- KBiTe2 [R-3m], (21-34) slab: r2SCAN+rVV10 surface formation energy 0.4 J m⁻²
- AgSbO3 [Pmma]: SCAN total magnetic moment per atom 0.0 μB/atom
- Mg3Zn7F20 [P2/m]: DFT-r2SCAN B_0 112 GPa
- AlPS4 [I-4], interstitial H: the study of a defect (r2SCAN, against HSE06's band edges) ΔE_f of the defect at midgap under optimal growth conditions for its formation 1.38 eV